Computed values

compound & space group & functional & lowest optical phonon frequency at Γ (imaginary shown as negative) [cm⁻¹] \\
\hline
AlBP$_2$ & No. 115 & DFT (PBE) & 190.6 \\